Al3 Co1 Ir1 Ni1(010) (space group Amm2), 8.2 Å film
functional: v2-sregTM
maximum site-projected spin moment: 0.962 μB